Computed values

According to GGA-PBE, CdGeLi$_2$Se$_4$ (space group I-42m, #121) has a calculated density of 4.240 g/cm³, an avg. NN distance r$_{NN}$ of 2.472 Å, an a of 5.869 Å, a c-axis length of 11.71 Å and a ⟨d⟩ from the Li site to its 4 NNs of 2.536 Å. In experiments on CdGeLi2Se4 (orthorhombic), the density is 4.357 g/cm³ (calculated from X-ray cell).